r²SCAN+rVV10 run on Cl-covered Si(001)-2×1 with rebonded SB steps, reaction GeH4(g) + Cl* → GeH3* + HCl(g) (exchange with a surface group; the two bonds swap partners) at a surface Si atom that is rebonded to a step, 4.73 nm² cell finished: length of the new Ge-Si bond in the product = 2.39 Å